| Crystal | Symmetry | System | Functional | E_vac − E_CBM [eV] | measured |
|---|---|---|---|---|---|
| (001) Ba2SnO4 surface | I4/mmm, no. 139 | 6.7 Å slab | HSE06@PBE | 1.24 | - |
| (100) TiWO5 surface | Pmn21, no. 31 | 7.6 Å slab | revPBE | 4.52 | - |
| (10-10) WZ AlAs surface | - | 10.5 Å slab | PBE+D3(BJ) | 3.77 | AlAs (F-43m): electron affinity 3.5 eV (approximate value) |
| Y3In2N5 | R-3m | (11-20) surface, 6.9 Å film | DFT-LDA | 3.50 | - |